Q: What does HSE06 give for F8SrTl2U in Pmmm, No. 47?
A: The maximum absolute local magnetic moment on U (atomic-sphere integration) is 1.69 Bohr magnetons.

Q: What does HSE06 give for Cl7Mo2O2Tl in P-1, No. 2?
A: The maximum absolute local magnetic moment on Mo (atomic-sphere integration) is 0.38 Bohr magnetons.

Task: estimate the HSE06 result for KLa2PtO5 in P4/mbm.
Answer: maximum absolute local magnetic moment on Pt (atomic-sphere integration) 0.45 Bohr magnetons

Task: estimate the HSE06 result for PbSe4Yb2 in Pnma, No. 62.
Answer: maximum absolute local magnetic moment on Yb (atomic-sphere integration) 0.96 Bohr magnetons